Computed values

orthorhombic MgTiO3 in Cmcm, #63 by EV93 => mean electronic dielectric constant ε∞ 5.500, directionally averaged long-wavelength refractive index 2.345; vs measured: MgTiO3 (geikielite (hexagonal), R-3): refractive index = 2.19 (mean index)